Simulation summary

When an Au1 Mg1 Zn2(100) slab (I4̄m2) (8.1-Å-thick slab) is calculated with rev-vdW-DF2 (remark: doubtful: it includes the strain energy of another functional's geometry), the surface energy is 1.03 J m⁻².